Simulation summary

Within DFT (PBEsol), ordered Ac$_2$Se$_{1.5}$S$_{0.5}$Te in No. 8 (+1% uniaxial strain along [010], other dimensions held) is found to have a calculated direct band gap of 2.216 eV.